DFT results

Ga2AlAs3 (space group Cm), under -1.6% of biaxial strain in the (10-10) plane ({211} on the underlying cubic axes) | DFT (PBE) | a 7.122 Å | unit cell dimension b 4.006 Å | c-axis length 9.808 Å
La4S3Se3 (space group Pmc21), substitutional chlorine impurity at the sulfur site (Cl_S) (site 1 of 3), 8.33% Cl | PBE+D3(BJ) | a 4.146 Å | unit cell dimension b 11.01 Å | c-axis length 11.34 Å | average distance from the dopant site to its 5 nearest neighbors 3.020 Å | relative change in volume per atom -0.146 %